Sr2Hf3O8 (C2/m), N on O's site, site 4i at 0.1 0 0.41, in the growth that favours it most by r2SCAN with HSE06 band edges → defect formation energy of the +2 charge state for EF at the valence band edge -0.12 eV
TbBi2O4Br (P4/mmm), Pb_Bi defect, Δμ at the growth limit of lowest defect ΔHf by r2SCAN with HSE06 band edges → defect formation energy of the +1 charge state for EF at the valence band edge 0.40 eV